YLuGe<sub>2</sub>O<sub>7</sub> (space group C2) by DFT-PBEsol → energy of formation -2.69 eV per atom
W<sub>4</sub>TeS<sub>3</sub>Se<sub>4</sub> (space group Pm) by r²SCAN+rVV10 → hole mass (harmonic mean over directions) 0.875 m_e, energy of mixing from WSSe and WTeSe in the Pm structure 2.033 meV/atom